Within DFT (PBE), orthorhombic Ti2Nb3C2N3 [Amm2, #38] is found to have a density of 6.744 g/cm³, a mean distance to the nearest neighbour of 2.214 Å, a lattice constant a of 2.811 Å, a lattice constant b of 2.983 Å, a lattice constant c of 25.87 Å and a mean distance from the Ti site to its 6 nearest neighbours of 2.215 Å.
Within PET-OMat-S (machine-learned potential), tetragonal ScGaAl2N4 [P4mm, #99] (remark: without LO-TO splitting) is found to have a highest zone-center phonon of 729 cm-1.